Q: What does RPBE//r2SCAN+rVV10 give for the reaction MoCl5 → MoCl4* + Cl* (dissociative adsorption) on bare Ru(0001) (1.01 nm² cell) (remark: not checked against measurements; its electronic state is in doubt; other bonds change too)?
A: The reaction energy relative to the separated reactants is -3.49 eV.

Task: estimate the PBE0-D3(BJ) on r2SCAN+rVV10 geometries result for the reaction Si-CH3 + HF → Si-F + CH4 of one molecule with one Si-CH3 bond in hydrogenated amorphous SiCN with 39 atomic percent hydrogen (simulated as Si36N22C28H54) (minimum from a search over such bonds) (remark: the same calculation in r2SCAN+rVV10 missed its lab check on reaction energies; the glass is a bond-switching model).
Answer: energy of reaction (referenced to the free gas and pristine glass, with the byproduct desorbed to the gas phase, negative when favorable) -1.95 eV

Q: What does rev-vdW-DF2 give for CH3CH(CH3)NCCHNC(C)CH3* dissociation into CH3CH(CH3)NCCHN* and CH3CC* on the Al/Co-terminated CoAl(110) surface (remark: not checked against measurements)?
A: The ΔE_rxn (species adsorbed separately) is 0.05 eV.

Q: What does r2SCAN+rVV10//rev-vdW-DF2 give for the reaction CH2CHCCH* → CHCHCCH* + H* on Mo(110) (remark: not checked against measurements)?
A: The ΔE_rxn (species adsorbed separately) is -0.38 eV.

Task: estimate the RPBE//r2SCAN+rVV10 result for the etch step F2(g) → 2 F (together on 1 Hf) (F2 breaking its F-F bond) on bare a-HfO2 slab (1.19 nm² slab cell) (remark: not checked against measurements; one patch of a glass that a learned potential made).
Answer: reaction energy from the separated reactants to the product -3.01 eV

Task: estimate the r2SCAN+rVV10 result for the reaction O-H* + Ru(tmm)(CO)3 → O-Ru(CO)3(tmm·H)* (Ru(tmm)(CO)3 = tricarbonyl(trimethylenemethane)ruthenium) at a full inhibitor layer of butyl(dimethylamino)dimethylsilane (bound by SiMe2(nBu)(NMe2) + H* → SiC6H15* + C2H7N; 2.1 per nm²), less one molecule per cell, on amorphous SiO2 with 4.1 OH per nm² (1.45 nm² cell) (remark: not checked against measurements; one patch of a glass that a learned potential made; the slab has a lower form).
Answer: reaction energy to the adsorbed products, relative to the separated reactants -0.64 eV

Q: What does r2SCAN+rVV10 give for the reaction [C2H3O2]* + HfCp2Me2 → Me* + [C2H3O2]Hf(C5H5)2Me (HfCp2Me2 = bis(cyclopentadienyl)dimethylhafnium) at a full inhibitor layer of acetic acid (bound by AcOH + NH2* → C2H3O2* + NH3; 4.3 per nm²) on a-Si3N4 slab terminated by NH2 (4.3 nm⁻²) and NH (4.3 nm⁻²) (in-plane cell area 1.16 nm²) (remark: not checked against measurements; its edge-sharing tetrahedra may be unusually reactive; one patch of a glass that a learned potential made; other bonds change too; the slab has a lower form)?
A: The reaction energy to the adsorbed products, relative to the separated reactants is -1.26 eV and the reaction energy including product desorption, relative to the separated reactants is -0.78 eV.

Task: estimate the rev-vdW-DF2 result for the elementary step *Al(CH3CH(CH2)CH3)Cl → *Al(CH3CH(CH2)CH3) + *Cl on the Al termination of RuAl(100) (remark: this method puts whole depositions too far uphill).
Answer: ΔE_rxn (species adsorbed separately) 0.46 eV

Task: estimate the optB88-vdW//rev-vdW-DF2 result for the elementary step OCHNCHC(O)O* + * → CHNCHO* + CO2* on Cu(111) (remark: not checked against measurements).
Answer: ΔE_rxn (species adsorbed separately) 0.50 eV

Task: estimate the optB88-vdW//rev-vdW-DF2 result for the reaction Ni(Cp)* → Ni* + (Cp)* on Al/Ni-terminated NiAl(110) precovered with 12.8 Al per nm² (slab cell with a surface area of 0.94 nm²) (remark: this method puts whole depositions too far uphill; the surface itself rearranges).
Answer: ΔE_rxn (species adsorbed separately) -0.13 eV

Task: estimate the RPBE//r2SCAN+rVV10 result for the reaction SiH3Cl(g) → SiH2Cl* + H* (dissociative adsorption) at neighbouring atoms of two dimers in one row (bare Ge and bare Ge) on clean silicon (001) surface with a 2×1 reconstruction (in-plane supercell area 2.36 nm²) (remark: not checked against measurements; a state with two lone dangling bonds may have a lower, spin-polarized form).
Answer: reaction energy relative to the separated reactants -0.62 eV

Task: estimate the optB88-vdW//rev-vdW-DF2 result for CCHCH2CHCCH2CH2CHO(ads) → CCHCH2CHCCH2CH2CO(ads) + H(ads) on the Ir(111) surface (remark: not checked against measurements).
Answer: ΔE_rxn (species adsorbed separately) -0.77 eV

Q: What does r2SCAN+rVV10//rev-vdW-DF2 give for the reaction Al(N(CH3)3)* → Al* + N(CH3)3* on Al-terminated θ-CuAl2(001) (remark: this method puts whole depositions too far uphill)?
A: The ΔE_rxn (species adsorbed separately) is -0.17 eV.

Task: estimate the RPBE//rev-vdW-DF2 result for the reaction Rh(EtCp)(chd)* → Rh(EtCp)* + chd* on Rh(211) (chd: 1,3-cyclohexadiene) (remark: this method puts whole depositions too far uphill).
Answer: ΔE_rxn (species adsorbed separately) -2.20 eV

Q: What does rev-vdW-DF2//r2SCAN+rVV10 give for the reaction [C6H5N]H* + Mo(NtBu)2(NMe2)2 → [C6H5N]Mo(NtBu)2(NMe2)* + HNMe2 (Mo(NtBu)2(NMe2)2 = bis(tert-butylimido)bis(dimethylamido)molybdenum) at a full inhibitor layer of aniline (bound by aniline → C6H6N* + ½ H2; 2.0 per nm²) on clean W(110) (in-plane cell area 1.48 nm²) (remark: not checked against measurements)?
A: The reaction energy to the adsorbed products, relative to the separated reactants is -0.91 eV and the reaction energy including product desorption, relative to the separated reactants is -0.99 eV.

Q: What does optB88-vdW//rev-vdW-DF2 give for *SiCl2I2 → *SiClI2 + *Cl on C54-TiSi2(111) (Si-terminated) (remark: not checked against measurements)?
A: The ΔE_rxn (species adsorbed separately) is -0.85 eV.

Task: estimate the r2SCAN+rVV10 result for the reaction SiH3* → SiH2* + H* (decomposition of an adsorbed fragment; the group's H moves to a surface Si atom that is three or more bonds from its site, and its Si atom bonds to a surface Si atom that is two bonds from its site) at the two atoms of one dimer (Si-SiH3 and Si-H) on otherwise clean Si(001)-2×1, with one P atom in the nearest like top site that isn't bonded to the site (2.36 nm² cell) (remark: not checked against measurements; a bare dimer is flat rather than buckled in some state).
Answer: ΔE_rxn -0.69 eV and ΔE to the best-site product found -0.90 eV

Q: What does HSE06-D3(BJ)//r2SCAN+rVV10 give for the reaction SiH3* + H* → SiH2* + H2(g) (elimination from an adsorbed fragment; the group's H leaves with the other site's H, and its Si atom bonds to that site) at neighbouring atoms of two dimers in one row (Si-SiH3 and Si-H) on otherwise H-passivated Si(001)-2×1 surface (in-plane supercell area 2.36 nm²) (remark: not checked against measurements)?
A: The reaction energy ΔEr to the isolated products is 1.30 eV, the energy of reaction to the adsorbed products (desorption not included) is 1.21 eV and the product desorption energy is 0.08 eV.

Task: estimate the rev-vdW-DF2 result for the dissociation of adsorbed cyclo[CH(SiH3)CHCHCHCH] into adsorbed Cp and SiH3 on the Si-terminated (10-11) surface of hexagonal MoSi2 (remark: not checked against measurements).
Answer: ΔE_rxn (species adsorbed separately) -0.23 eV

Q: What does rev-vdW-DF2 give for the reaction Co(Me-amd)2* → Co(CH3NC(CH3)NCH2)(Me-amd)* + H* on Co/Si-terminated CoSi(100) (Me-amd: N,N'-dimethylacetamidinate) (remark: this method puts whole depositions too far uphill)?
A: The ΔE_rxn (species adsorbed separately) is 0.17 eV.

Task: estimate the r2SCAN+rVV10 result for the reaction 2 Bi (top layer) → Bi2(g) + a dimer vacancy (desorption of a group V dimer) at the two atoms of one dimer (bare Bi and bare Bi) on clean silicon (001) surface with a 2×1 reconstruction (in-plane supercell area 2.36 nm²) (remark: not checked against measurements; its electronic state is in doubt).
Answer: reaction energy ΔEr to the isolated products 5.56 eV

Task: estimate the rev-vdW-DF2 result for bond cleavage in Mo(NH)(OH)Cl* yielding Mo(NH)(OH)* and Cl* on the Mo/N-terminated (001) facet of β-phase Mo2N (remark: this method puts whole depositions too far uphill).
Answer: ΔE_rxn (species adsorbed separately) -0.27 eV

Task: estimate the optB88-vdW//rev-vdW-DF2 result for the reaction Ti(CH3C(CH3)O)* → Ti* + CH3C(CH3)O* on N/Ti-terminated TiN(100) (remark: this method puts whole depositions too far uphill).
Answer: ΔE_rxn (species adsorbed separately) 1.49 eV

Q: What does r2SCAN+rVV10 give for the reaction MoCl5 → MoCl4* + Cl* at a full inhibitor layer of 1,3-diisopropylimidazol-2-ylidene (bound by IiPr → IiPr*; 0.9 per nm²) on OH-terminated amorphous Al2O3 (7.2 OH nm⁻²) (in-plane cell area 1.11 nm²) (remark: not checked against measurements; a product has no bond to the surface, and might desorb; a surface atom is drawn up, over an unknown barrier; one patch of a glass that a learned potential made; the slab has a lower form)?
A: The reaction energy to the adsorbed products, relative to the separated reactants is -2.42 eV.